Simulation summary

Compound; Symmetry; Case; Functional; Remark; Result; expt.
ZrS2; -; atomically thin sheet, biaxially strained in plane by +3%; HSE06@PBE; -; calculated energy band gap 1.99 eV; -
rhombohedral Al2InGaSe6; R3, #146; -; MACE-MPA-0 (machine-learned potential); -; formation energy per atom -0.58 eV per atom; -
SiGe; P-3m1; -; GFN1-xTB (tight binding); -; wavenumber of the lowest-lying optical phonon at the Brillouin zone centre (negative if imaginary) 67.55 cm^-1; -
hexagonal Cd2AsI; P-6m2, #187; -; MACE-MPA-0 (machine-learned potential); -; wavenumber of the lowest-lying optical phonon at the Brillouin zone centre (negative if imaginary) 21.20 cm^-1; -
orthorhombic InGaAlN3; Imm2, #44; -; r2SCAN meta-GGA; -; mean atomic volume 12.4 Å³/atom; -
FeCo3; Cmmm; +2.25% uniaxial strain along [001], other dimensions held; BLYP; -; magnetic moment 1.87 μB per atom; -
tetragonal Sr2HfZrS2O4; I4/m, #87; -; r2SCAN meta-GGA; -; calculated energy band gap 3.04 eV; -
tetragonal ordered Zr0.25Ti0.75O2; P-4m2, #115; ε_biax = -3.6% in the (110) plane; r2SCAN meta-GGA; -; "unit-cell parameter a 3.854 Å; c-axis lattice parameter 9.537 Å; density 4.265 g/cm^3; average distance from each atom to its closest neighbor 1.951 Å; shortest Ti nearest-neighbour distance 1.935 Å; distance from Ti to its farthest first-shell neighbor 1.960 Å"; -
rock-salt CdSe; -; -; r2SCAN meta-GGA; doubtful; electronic density of states near the Fermi level (within about 0.2 eV) 0.061 states/eV per atom; -
hexagonal AgBiO2; P6_3/mmc, #194; -; PBE+D3; -; calculated energy band gap 0.67 eV; -
rhombohedral Li2ScTaRh4; R-3m, #166; -; PET-OMat-S (machine-learned potential); -; wavenumber of the lowest-lying optical phonon at the Brillouin zone centre (negative if imaginary) 84.18 cm^-1; -
WMoTe4; -; sheet, +3% uniaxial strain along a shortest lattice vector; GLLB-SC; doubtful: the k-points may have missed a band edge, or a crossing of bands; calculated energy band gap 1.36 eV; -
rock-salt PbSe; -; +2% biaxial strain in (111), no Poisson relaxation; DFT (PBEsol); without LO-TO splitting; highest optical phonon frequency at Γ 41 cm^-1; unstrained PbSe (Fm-3m): zone-centre TO phonon 44 cm⁻¹ (300 K)
rhombohedral SiC3; R3m, #160; -; PBE0@PBE; -; calculated minimum direct band gap 4.846 eV; -
monoclinic Mn4CoNi3Ge4; Pm, #6; -; DFT (PBE); -; mean atomic volume 13.0 Å³/atom; -
trigonal Ge2VSbTe5; P3m1, #156; -; DFT-LDA; -; "electronic density of states near the Fermi level (within about 0.2 eV) 0.429 states/eV per atom; electron spin polarization in an energy window around EF 90.35 %; largest atomic spin magnetic moment 2.563 μB"; -
tetragonal BaZrIn3Sn3; P4mm, #99; -; SevenNet-0 (machine-learned potential); doubtful: it relaxed to a cell whose proportions differ from the given one's by over 8%; wavenumber of the lowest-lying optical phonon at the Brillouin zone centre (negative if imaginary) -33.90 cm^-1; -
tetragonal ordered Mg0.5Zn0.5O; P4/mmm, #123; ε_biax = -0.75% in the (001) plane; DFT (PBEsol); -; "wavenumber of the lowest-lying optical phonon at the Brillouin zone centre (negative if imaginary) 188.2 cm^-1; mean high-frequency relative permittivity 4.250; directionally averaged long-wavelength refractive index 2.061; birefringence Δn (ne − no) 0.010"; -
GeSi2C2Sn; P3m1; +2.4% biaxial strain in the (0001) plane; DFT (PBEsol); -; "unit-cell parameter a 3.572 Å; c-axis lattice parameter 8.663 Å; density 4.711 g/cm^3; average distance from each atom to its closest neighbor 2.001 Å; shortest Si nearest-neighbour distance 1.863 Å; distance from Si to its farthest first-shell neighbor 2.134 Å"; -
tetragonal ZrO2; P4_2/nmc, #137; uniaxial strain ∥ [110]: +1%, transverse dimensions constant; PET-OMat-S (machine-learned potential); -; "strain energy 1.500 meV per atom; uniaxial tensile stress (negative in compression) 4.158 GPa"; -
trigonal SnGeSSe3; P3m1, #156; -; PBE+D3(BJ); -; mean atomic volume 23.1 Å³/atom; -
InGaScAlSe6; Cm; -; DFT (PBE); -; calculated energy band gap 0.59 eV; -
tetragonal PbTiO3; P4mm, #99; -; MS2; -; formation energy per atom -2.48 eV per atom; formation enthalpy -1195 kJ/mol (298 K)
tetragonal Sr2AlTaO6; P4/mmm, #123; ε_biax = +2% in the (001) plane; DFT (PBEsol); -; calculated energy band gap 1.03 eV; -